Calculated properties

With ωB97X-D3(BJ), we obtain for gaseous MoCl2(OEt)⁻ (quintet, anion of: dichloro(ethoxo)molybdenum) an energy of zero-point vibrations of 1.950 eV.